amorphous In-Ga-Zn oxide (In:Ga:Zn = 4:1:1), In atom (bonded to 6 O at 2.15 to 2.27 Å), defect-free, quenched sample 3 | HSE06 on r2SCAN geometries (remark: such values missed their lab check, which had only other elements; a learned potential made the glass) | ¹¹⁵In quadrupole coupling C_Q (eQV_zz/h) 173 MHz
LaIrIn2 (space group Cmcm, orthorhombic), r2SCAN structure, axes a < c < b | r2SCAN with spin–orbit coupling | specific Sharvin conductance, (001) plane 0.381 ×10¹⁵ S/m² | specific Sharvin conductance, (100) plane 0.362 ×10¹⁵ S/m² | specific Sharvin conductance, (010) plane 0.334 ×10¹⁵ S/m² | specific Sharvin conductance, (110) plane 0.365 ×10¹⁵ S/m² | specific Sharvin conductance, (101) plane 0.378 ×10¹⁵ S/m² | specific Sharvin conductance, (011) plane 0.388 ×10¹⁵ S/m²